{"compound": "PdNiY2As2", "space_group": "Pmc21, #26", "method": "LAK", "density of states N(E) averaged over approximately E_F ± 0.4 eV [states/eV per atom]": 0.355}
{"compound": "Al4Fe2Sc", "space_group": "I4/mmm, #139", "system": "neutral Sc_Al defect, 28-atom supercell, elemental reference states", "method": "DFT-PBEsol", "formation energy [eV]": 1.03}
{"compound": "CaCuAs", "space_group": "I41md", "system": "(110) surface, 5.8 Å film", "method": "r²SCAN+D3(BJ)-ATM+SOC", "remark": "doubtful: it includes the strain energy of another functional's geometry", "surface energy σ [J m-2]": 0.99}
{"compound": "VBa2O4", "space_group": "I4/mmm, #139", "method": "DFT (LDA)", "density of states N(E) averaged over approximately E_F ± 0.2 eV [states/eV per atom]": 0.384, "spin polarization near E_F [%]": 80.70, "maximum atom-resolved spin moment [μ_B]": 0.677}
{"compound": "PtWHf2", "space_group": "Cmmm, #65", "method": "PET-OMat-S (machine-learned potential)", "bulk modulus B [GPa]": 178}
{"compound": "SnBe2SiP4", "space_group": "I-4, #82", "system": "Ga_Si defect, 1 of 5 replaced", "method": "DFT-HSE06", "ΔE_sub [eV]": 0.87}
{"compound": "Rh3NbTi2", "space_group": "P4/mmm, #123", "system": "neutral Vac_Rh defect (14-fold site), 24-atom supercell, elemental reference states", "method": "PET-OMat-S (machine-learned potential)", "formation energy [eV]": 2.42}
{"compound": "Mo6Nb", "space_group": "R-3, #148", "method": "PET-OMat-S (machine-learned potential)", "volume [Å3/atom]": 16.1}